formula, space group, case, method, remark, result
4H-SiC, P63mc, S on C's site next to Si on C's site, hybrid DFT (HSE06), -, (+2/+1) charge transition level above the VBM 2.60 eV; (+2/+1) charge transition level below the CBM 0.54 eV; (+1/0) charge transition level above the VBM 2.76 eV; (+1/0) charge transition level below the CBM 0.38 eV
2H-SnS2, P-3m1, Fe on Sn's site, hybrid DFT (HSE06), further charges may be stable, (+4/+2) charge transition level above the VBM 0.44 eV; (+4/+2) charge transition level below the CBM 1.96 eV; (+2/0) charge transition level above the VBM 0.48 eV; (+2/0) charge transition level below the CBM 1.92 eV; (0/−1) charge transition level above the VBM 1.37 eV; (0/−1) charge transition level below the CBM 1.03 eV
ZrO2, Pca2_1, Mo dopant on a Zr site, DD-RSH-CAM, further charges may be stable, (−1/−2) charge transition level above the VBM 5.88 eV; (−1/−2) charge transition level below the CBM 0.56 eV; (−2/−4) charge transition level above the VBM 5.99 eV; (−2/−4) charge transition level below the CBM 0.46 eV
Cd3(AsO4)2, P21/c, "Cl on O's site, site 4e at 0.12 0.56 0.11", hybrid DFT (HSE06), -, (+1/−1) charge transition level above the VBM 3.15 eV; (+1/−1) charge transition level below the CBM 0.35 eV
α-quartz SiO2, -, vacant O site adjacent to a P dopant on a Si site, hybrid DFT (HSE06), the host may rearrange around P_Si–v_O(+2), (+2/+1) charge transition level above the VBM 1.20 eV; (+2/+1) charge transition level below the CBM 6.59 eV
2H-WS2, P63/mmc, N on S's site next to Ta on W's site, DFT (r2SCAN), -, (0/−1) charge transition level above the VBM 0.17 eV; (−1/−2) charge transition level above the VBM 0.62 eV
CuAu-I GaAlAs2, -, As-on-Ga antisite, DD-RSH-CAM, -, (+2/+1) charge transition level above the VBM 0.61 eV; (+2/+1) charge transition level below the CBM 1.41 eV; (+1/0) charge transition level above the VBM 1.00 eV; (+1/0) charge transition level below the CBM 1.01 eV
PtSnSe, Pca2_1, P dopant on a Se site, hybrid DFT (HSE06), -, (0/−1) charge transition level above the VBM 0.00 eV; (0/−1) charge transition level below the CBM 0.64 eV